DFT results

Crystal & Symmetry & Theory & Result \\
\hline
tetragonal La$_{2}$MnAgN & P4/mmm & r2SCAN meta-GGA & nearest neighbours (Mn–N) 1.91 Å; nearest neighbours (La–N) 2.66 Å; nearest neighbours (La–Ag) 3.27 Å \\
tetragonal Ag$_{5}$CuBr$_{8}$ & I-4 & r2SCAN+U+rVV10 & nearest neighbours (Cu–Br) 2.45 Å; nearest neighbours (Ag–Br) 2.70 Å \\
triclinic NiCr$_{11}$S$_{16}$ & P-1 & r2SCAN meta-GGA & nearest neighbours (Cr–S) 2.35 Å; nearest neighbours (Ni–S) 2.41 Å \\
orthorhombic LaAl$_{4}$ & Imma & r2SCAN meta-GGA & nearest neighbours (Al–Al) 2.65 Å; nearest neighbours (La–Al) 3.22 Å \\
NiPdSn4 & P4/mmm & r2SCAN meta-GGA & nearest neighbours (Ni–Sn) 2.72 Å; nearest neighbours (Pd–Sn) 2.78 Å \\
tetragonal CaMg$_{9}$Pt$_{2}$ & I4$_{1}$/amd & r2SCAN meta-GGA & nearest neighbours (Mg–Pt) 2.77 Å; nearest neighbours (Mg–Mg) 2.86 Å; nearest neighbours (Ca–Mg) 3.62 Å \\
rhombohedral BiGa$_{3}$(BO$_{3}$)$_{4}$ & R32 & r2SCAN meta-GGA & nearest neighbours (B–O) 1.37 Å; nearest neighbours (Ga–O) 1.93 Å; nearest neighbours (Bi–O) 2.39 Å \\
tetragonal FeRh$_{2}$Zn & P4/mmm & r2SCAN meta-GGA & nearest neighbours (Fe–Rh) 2.57 Å; nearest neighbours (Rh–Zn) 2.60 Å \\